Compound  Symmetry  System  Theory  Average nearest-neighbor distance around Ge (CN = 12) [angstrom]
Ba6SnGeO2  Pmma  2 + 2 superlattice  r2SCAN  3.807
Ca6SnGeO2  #51  2 + 2 superlattice  HSE06  3.358